Simulation summary

Compound	Case	Method	Remark	Result
an isolated pair of neutral F and Cu atoms	lowest electronic state found, head-on collision, by centre-of-mass energy	scalar-relativistic r²SCAN	not checked against measurements	distance of closest approach (at 1 eV) 1.297 Å; distance of closest approach (at 3 eV) 1.251 Å; distance of closest approach (at 10 eV) 1.147 Å; distance of closest approach (at 30 eV) 0.995 Å; distance of closest approach (at 100 eV) 0.781 Å; distance of closest approach (at 300 eV) 0.579 Å
isolated system of one neutral calcium atom and one neutral osmium atom	lowest electronic state found, head-on collision, by centre-of-mass energy	scalar-relativistic r²SCAN	not checked against measurements	distance of closest approach (at 300 eV) 0.843 Å; distance of closest approach (at 1000 eV) 0.619 Å; distance of closest approach (at 3000 eV) 0.4396 Å
an isolated pair of neutral H and Ir atoms	lowest electronic state found, head-on collision, by centre-of-mass energy	scalar-relativistic r²SCAN	not checked against measurements; lacks spin-orbit coupling, which matters here	distance of closest approach (at 1 eV) 1.101 Å; distance of closest approach (at 3 eV) 1.042 Å; distance of closest approach (at 10 eV) 0.915 Å; distance of closest approach (at 30 eV) 0.746 Å; distance of closest approach (at 100 eV) 0.544 Å
isolated system of one neutral chromium atom and one neutral bromine atom	lowest electronic state found, head-on collision, by centre-of-mass energy	scalar-relativistic PBE0	not checked against measurements	distance of closest approach (at 1000 eV) 0.555 Å; distance of closest approach (at 3000 eV) 0.387 Å
isolated system of one neutral manganese atom and one neutral barium atom	lowest electronic state found, head-on collision, by centre-of-mass energy	scalar-relativistic CCSD(T)	not checked against measurements	distance of closest approach (at 10 eV) 1.652 Å; distance of closest approach (at 30 eV) 1.380 Å; distance of closest approach (at 100 eV) 1.099 Å; distance of closest approach (at 300 eV) 0.864 Å; distance of closest approach (at 1000 eV) 0.621 Å; distance of closest approach (at 3000 eV) 0.446 Å
isolated system of one neutral ruthenium atom and one neutral platinum atom	lowest electronic state found, head-on collision, by centre-of-mass energy	scalar-relativistic ωB97M-V	not checked against measurements; lacks spin-orbit coupling, which matters here	distance of closest approach (at 1 eV) 1.840 Å; distance of closest approach (at 3 eV) 1.768 Å; distance of closest approach (at 10 eV) 1.618 Å; distance of closest approach (at 30 eV) 1.424 Å; distance of closest approach (at 100 eV) 1.183 Å
isolated system of one neutral iodine atom and one neutral thallium atom	lowest electronic state found, head-on collision, by centre-of-mass energy	scalar-relativistic CCSD(T)	not checked against measurements	distance of closest approach (at 300 eV) 1.051 Å; distance of closest approach (at 1000 eV) 0.787 Å; distance of closest approach (at 3000 eV) 0.577 Å
isolated system of one neutral palladium atom and one neutral lead atom	lowest electronic state found, head-on collision, by centre-of-mass energy	scalar-relativistic MP2	not checked against measurements; lacks spin-orbit coupling, which matters here	distance of closest approach (at 1 eV) 1.943 Å; distance of closest approach (at 3 eV) 1.873 Å; distance of closest approach (at 10 eV) 1.724 Å; distance of closest approach (at 30 eV) 1.530 Å; distance of closest approach (at 100 eV) 1.268 Å
isolated system of one neutral nitrogen atom and one neutral xenon atom	lowest electronic state found, head-on collision, by centre-of-mass energy	scalar-relativistic PBE0	not checked against measurements	distance of closest approach (at 1 eV) 2.309 Å; distance of closest approach (at 3 eV) 1.737 Å; distance of closest approach (at 10 eV) 1.427 Å; distance of closest approach (at 30 eV) 1.192 Å; distance of closest approach (at 100 eV) 0.933 Å; distance of closest approach (at 300 eV) 0.682 Å
isolated system of one neutral lithium atom and one neutral lutetium atom	lowest electronic state found, head-on collision, by centre-of-mass energy	scalar-relativistic PBE0	not checked against measurements	distance of closest approach (at 1 eV) 1.933 Å; distance of closest approach (at 3 eV) 1.637 Å; distance of closest approach (at 10 eV) 1.295 Å; distance of closest approach (at 30 eV) 1.020 Å; distance of closest approach (at 100 eV) 0.740 Å; distance of closest approach (at 300 eV) 0.526 Å
an isolated pair of neutral S and K atoms	lowest electronic state found, head-on collision, by centre-of-mass energy	scalar-relativistic r²SCAN	not checked against measurements	distance of closest approach (at 1000 eV) 0.4449 Å; distance of closest approach (at 3000 eV) 0.285 Å
an isolated pair of neutral Al and Kr atoms	lowest electronic state found, head-on collision, by centre-of-mass energy	scalar-relativistic r²SCAN	not checked against measurements	distance of closest approach (at 1000 eV) 0.4962 Å; distance of closest approach (at 3000 eV) 0.3238 Å
an isolated pair of neutral Ar and Ge atoms	lowest electronic state found, head-on collision, by centre-of-mass energy	scalar-relativistic MP2	not checked against measurements	distance of closest approach (at 1 eV) 2.178 Å; distance of closest approach (at 3 eV) 1.896 Å; distance of closest approach (at 10 eV) 1.581 Å; distance of closest approach (at 30 eV) 1.303 Å; distance of closest approach (at 100 eV) 1.000 Å; distance of closest approach (at 300 eV) 0.736 Å
an isolated pair of neutral Be and Re atoms	lowest electronic state found, head-on collision, by centre-of-mass energy	scalar-relativistic MP2	not checked against measurements; lacks spin-orbit coupling, which matters here	distance of closest approach (at 1 eV) 1.783 Å; distance of closest approach (at 3 eV) 1.555 Å; distance of closest approach (at 10 eV) 1.288 Å; distance of closest approach (at 30 eV) 1.042 Å; distance of closest approach (at 100 eV) 0.791 Å
isolated system of one neutral iodine atom and one neutral tantalum atom	lowest electronic state found, head-on collision, by centre-of-mass energy	scalar-relativistic CCSD(T)	not checked against measurements; lacks spin-orbit coupling, which matters here; less sure, as one determinant describes the pair poorly	distance of closest approach (at 1 eV) 2.050 Å; distance of closest approach (at 3 eV) 1.967 Å
isolated system of one neutral magnesium atom and one neutral technetium atom	lowest electronic state found, head-on collision, by centre-of-mass energy	scalar-relativistic MP2	not checked against measurements; less sure, as one determinant describes the pair poorly	distance of closest approach (at 100 eV) 0.987 Å; distance of closest approach (at 300 eV) 0.728 Å
isolated system of one neutral silicon atom and one neutral thallium atom	lowest electronic state found, head-on collision, by centre-of-mass energy	scalar-relativistic PBE0	not checked against measurements; lacks spin-orbit coupling, which matters here	distance of closest approach (at 1 eV) 1.946 Å; distance of closest approach (at 3 eV) 1.819 Å; distance of closest approach (at 10 eV) 1.599 Å; distance of closest approach (at 30 eV) 1.350 Å; distance of closest approach (at 100 eV) 1.068 Å
an isolated pair of neutral F and Ba atoms	lowest electronic state found, head-on collision, by centre-of-mass energy	scalar-relativistic r²SCAN	not checked against measurements	distance of closest approach (at 1000 eV) 0.4927 Å; distance of closest approach (at 3000 eV) 0.3263 Å
isolated system of one neutral potassium atom and one neutral krypton atom	lowest electronic state found, head-on collision, by centre-of-mass energy	scalar-relativistic MP2	not checked against measurements	distance of closest approach (at 1 eV) 2.514 Å; distance of closest approach (at 3 eV) 2.192 Å; distance of closest approach (at 10 eV) 1.827 Å; distance of closest approach (at 30 eV) 1.474 Å; distance of closest approach (at 100 eV) 1.092 Å; distance of closest approach (at 300 eV) 0.805 Å
an isolated pair of neutral V and Hf atoms	lowest electronic state found, head-on collision, by centre-of-mass energy	scalar-relativistic LDA	not checked against measurements	distance of closest approach (at 300 eV) 0.829 Å; distance of closest approach (at 1000 eV) 0.618 Å; distance of closest approach (at 3000 eV) 0.4447 Å
isolated system of one neutral zinc atom and one neutral xenon atom	lowest electronic state found, head-on collision, by centre-of-mass energy	scalar-relativistic Hartree-Fock	not checked against measurements	distance of closest approach (at 1000 eV) 0.650 Å; distance of closest approach (at 3000 eV) 0.4621 Å
isolated system of one neutral barium atom and one neutral mercury atom	lowest electronic state found, head-on collision, by centre-of-mass energy	scalar-relativistic CCSD(T)	not checked against measurements	distance of closest approach (at 1 eV) 2.826 Å; distance of closest approach (at 3 eV) 2.405 Å; distance of closest approach (at 10 eV) 1.975 Å; distance of closest approach (at 30 eV) 1.635 Å; distance of closest approach (at 100 eV) 1.310 Å; distance of closest approach (at 300 eV) 1.049 Å
isolated system of one neutral antimony atom and one neutral rhenium atom	lowest electronic state found, head-on collision, by centre-of-mass energy	scalar-relativistic ωB97M-V	not checked against measurements	distance of closest approach (at 300 eV) 0.998 Å; distance of closest approach (at 1000 eV) 0.748 Å; distance of closest approach (at 3000 eV) 0.552 Å
free pair of neutral mercury atoms	lowest electronic state found, head-on collision, by centre-of-mass energy	scalar-relativistic ωB97M-V	not checked against measurements	distance of closest approach (at 1 eV) 2.450 Å; distance of closest approach (at 3 eV) 2.188 Å; distance of closest approach (at 10 eV) 1.896 Å; distance of closest approach (at 30 eV) 1.629 Å; distance of closest approach (at 100 eV) 1.330 Å; distance of closest approach (at 300 eV) 1.065 Å